First-principles data

ordered Sn0.1Ge0.1Si0.8C (Pm) was studied in GFN1-xTB (tight binding), where its K0 equals 197 GPa.

Within DFT (PBEsol), SrCa2La (P4/mmm) is found to have a K0 of 20 GPa.

Hg7S2Te5 (Cm) was studied in Stillinger-Weber (force field), where its K0 equals 48 GPa.

Within MACE-MPA-0 (machine-learned potential), ordered Al0.5In0.5P0.25As0.5Sb0.25 (Pmm2) is found to have a K0 of 62 GPa.